Simulation summary

BN (F-43m); GW (G₀W₀@PBE); calculated bandgap energy 6.07 eV; vs experimental value: band gap 6.4 eV (zincblende, 300 K, indirect)